Calculated properties

crystal; case; method; remark; result
In-Ga-Zn oxide (amorphous, 1:4:1 metal atomic ratio); Ga atom (bonded to 4 O at 1.82 to 1.89 Å) (the higher in coupling of 2 such), defect-free, melt-quenched sample 6; HSE06 on r²SCAN geometries; "such values missed their lab check; a learned potential made the glass"; ⁷¹Ga quadrupolar coupling constant C_Q -17.4 MHz
Ga₂O₃ (amorphous); Ga atom (bonded to 4 O at 1.82 to 1.90 Å) (the higher in coupling of 2 such), defect-free, melt-quenched sample 8; HSE06 on r²SCAN geometries; "such values missed their lab check; a learned potential made the glass"; ⁷¹Ga quadrupolar coupling constant C_Q 19.4 MHz
amorphous Ga-Zn-O with Ga:Zn = 5:1; "Ga atom (bonded to 5 O; 3.52 Å from the defect) at an O vacancy holding one H (charge -1; as H on metal; the missing O was bonded to 2 Ga and 1 Zn; nearest metals Ga at 1.4 Å, Ga at 1.8 Å, Zn at 2.8 Å, Ga at 3.2 Å and Ga at 3.3 Å)"; r2SCAN; "such values missed their lab check; a learned potential made the glass; metals trap two of the electrons"; "⁷¹Ga quadrupolar coupling constant C_Q -13.9 MHz; electric field gradient asymmetry parameter 0.71"
amorphous In-Ga-Zn oxide (In:Ga:Zn = 3:2:1); "Ga atom (bonded to 5 O; 3.71 Å from the defect) at interstitial H (charge -1; as H on metal; nearest metals In at 1.8 Å, Ga at 1.9 Å, Ga at 2.3 Å, In at 2.6 Å and Ga at 3.7 Å)"; LAK on r²SCAN geometries; "such values missed their lab check; a learned potential made the glass; usually not the lowest form at this charge; includes a lasting rearrangement of the glass"; ⁷¹Ga quadrupolar coupling constant C_Q 19.1 MHz
amorphous In-Ga oxide (In:Ga = 1:5); "Ga atom (bonded to 4 O; 2.77 Å from the defect) at interstitial H (charge +1; as a hydroxyl; nearest metals Ga at 2.3 Å, In at 2.4 Å, Ga at 2.5 Å, In at 2.7 Å and Ga at 2.8 Å)"; HSE06 on r²SCAN geometries; "such values missed their lab check; a learned potential made the glass"; ⁷¹Ga quadrupolar coupling constant C_Q 22.2 MHz
amorphous Ga-Zn oxide (Ga:Zn = 1:2); "Ga atom (bonded to 4 O; 2.89 Å from the defect) at interstitial H (charge -1; as a hydroxyl; nearest metals Zn at 2.2 Å, Zn at 2.4 Å, Zn at 2.4 Å, Zn at 2.4 Å and Zn at 2.7 Å)"; HSE06 on r²SCAN geometries; "such values missed their lab check; a learned potential made the glass; metals trap two of the electrons, and in HSE06 such forms are almost never as stable as charge +1; includes a lasting rearrangement of the glass"; ⁷¹Ga quadrupolar coupling constant C_Q 16.3 MHz
amorphous Ga-Zn-O with Ga:Zn = 2:1; "Ga atom (bonded to 4 O; 3.96 Å from the defect) at interstitial H (charge -1; as H on metal; nearest metals Ga at 1.6 Å, Zn at 1.9 Å, Ga at 3.0 Å, Ga at 3.3 Å and Ga at 3.6 Å)"; HSE06 on r²SCAN geometries; "such values missed their lab check; a learned potential made the glass; usually not the lowest form at this charge; includes a lasting rearrangement of the glass"; ⁷¹Ga quadrupolar coupling constant C_Q 12.0 MHz
amorphous In-Ga-O with In:Ga = 1:2; "Ga atom (bonded to 5 O; 3.50 Å from the defect) at an O vacancy holding one H (charge +1; as H on metal; the missing O was bonded to 2 In and 2 Ga; nearest metals Ga at 1.9 Å, In at 2.1 Å, In at 2.3 Å, Ga at 2.5 Å and Ga at 3.7 Å)"; HSE06 on r²SCAN geometries; "such values missed their lab check; a learned potential made the glass; the structure isn't a minimum in HSE06"; ⁷¹Ga quadrupolar coupling constant C_Q -16.6 MHz
In-Ga-Zn oxide (amorphous, 2:3:1 metal atomic ratio); "Ga atom (bonded to 4 O; 3.36 Å from the defect) at an O vacancy (charge +2; the missing O was bonded to 1 In and 2 Ga; nearest metals Ga at 2.4 Å, In at 2.5 Å, Ga at 3.4 Å, In at 3.4 Å and Ga at 3.4 Å)"; LAK on r²SCAN geometries; "such values missed their lab check; a learned potential made the glass; includes a lasting rearrangement of the glass"; ⁷¹Ga quadrupolar coupling constant C_Q 15.7 MHz
amorphous Ga-Zn-O with Ga:Zn = 1:5; "Ga atom (bonded to 5 O; to 4 O without the defect; 3.39 Å from the defect) at an O vacancy holding one H (charge +1; as H on metal; the missing O was bonded to 2 Ga and 1 Zn; nearest metals Ga at 1.7 Å, Zn at 2.0 Å, Ga at 2.9 Å, Zn at 3.1 Å and Ga at 3.4 Å)"; LAK on r²SCAN geometries; "such values missed their lab check; a learned potential made the glass"; ⁷¹Ga quadrupolar coupling constant C_Q -23.2 MHz
amorphous InGaZnO4 (cooled at 270 K/ps); "Ga atom (bonded to 5 O; to 4 O without the defect; 3.47 Å from the defect) at interstitial H (charge +1; as a hydroxyl; nearest metals Ga at 2.4 Å, Zn at 2.5 Å, Ga at 3.2 Å, Ga at 3.3 Å and In at 3.4 Å)"; LAK on r²SCAN geometries; "such values missed their lab check; a learned potential made the glass"; ⁷¹Ga quadrupolar coupling constant C_Q -6.2 MHz
In-Ga-Zn oxide (amorphous, 10:1:1 metal atomic ratio); "Ga atom (bonded to 6 O; 3.44 Å from the defect) at an O vacancy (charge +2; the missing O was bonded to 4 In; nearest metals In at 2.0 Å, In at 2.2 Å, In at 2.3 Å, In at 2.3 Å and Ga at 3.4 Å)"; r2SCAN; "such values missed their lab check; a learned potential made the glass"; "⁷¹Ga quadrupolar coupling constant C_Q -8.2 MHz; electric field gradient asymmetry parameter 0.49"
In-Ga-Zn oxide (amorphous, 1:2:1 metal atomic ratio); Ga atom (bonded to 5 O at 1.85 to 2.04 Å), defect-free, melt-quenched sample 8; HSE06 on r²SCAN geometries; "such values missed their lab check; a learned potential made the glass"; ⁷¹Ga quadrupolar coupling constant C_Q 13.5 MHz
amorphous In-Ga-Zn oxide (In:Ga:Zn = 1:1:2); "Ga atom (bonded to 4 O; 3.19 Å from the defect) at an O vacancy holding one H (charge +1; as H on metal; the missing O was bonded to 2 Ga and 1 Zn; nearest metals Ga at 1.8 Å, Zn at 2.2 Å, Ga at 2.9 Å, Zn at 3.1 Å and Zn at 3.2 Å)"; LAK on r²SCAN geometries; "such values missed their lab check; a learned potential made the glass; includes a lasting rearrangement of the glass; the sign means little, as η is near 1"; ⁷¹Ga quadrupolar coupling constant C_Q 21.6 MHz
amorphous Ga-Zn-O with Ga:Zn = 1:1; "Ga atom (bonded to 4 O; 3.13 Å from the defect) at an O vacancy holding two H (charge +2; as one H on metal and a hydroxyl; the missing O was bonded to 2 Ga and 1 Zn; nearest metals Zn at 1.7 Å, Ga at 1.8 Å, Ga at 3.0 Å, Ga at 3.1 Å and Ga at 3.6 Å)"; r2SCAN; "such values missed their lab check; a learned potential made the glass; includes a lasting rearrangement of the glass"; "⁷¹Ga quadrupolar coupling constant C_Q -22.5 MHz; electric field gradient asymmetry parameter 0.72"
amorphous In-Ga-O with In:Ga = 3:1; "Ga atom (neighbours O at 1.89, 1.91, 1.94 and 2.05 Å; H at 1.65 Å; nearest metal In at 3.15 Å; 1.65 Å from the defect) at an O vacancy holding two H (charge 0; as two H on metals; the missing O was bonded to 3 In and 1 Ga; nearest metals Ga at 2.1 Å, In at 2.2 Å, In at 2.2 Å, In at 2.3 Å and In at 3.6 Å)"; LAK on r²SCAN geometries; "such values missed their lab check; a learned potential made the glass"; "⁷¹Ga quadrupolar coupling constant C_Q -18.2 MHz; electric field gradient asymmetry parameter 0.77"